DFT results

With LDA, we obtain for Pb_Bi (site 1 of 2) in BiS2 (space group C2/m) (1 out of 12) (remark: doubtful: it includes the strain energy of another functional's geometry) a substitutional energy of 0.33 eV.
Calculations on Lu_La in delafossite LaCuO2 (1 out of 8) with optB88-vdW (remark: doubtful: it includes the strain energy of another functional's geometry) yield a substitutional energy of 0.16 eV.
Calculations on In_V (6-fold site) in V3B2 (space group P4/mbm) (1 out of 18) with r2SCAN+SOC yield a substitutional energy of 5.06 eV.
With MACE-MPA-0 (machine-learned potential), we obtain for Ta substituting for Mn in tau-MnAl (space group P4/mmm) (1 in 16) (remark: doubtful: it relaxed to a cell whose proportions differ from the given one's by over 8%) a substitutional energy of 0.81 eV.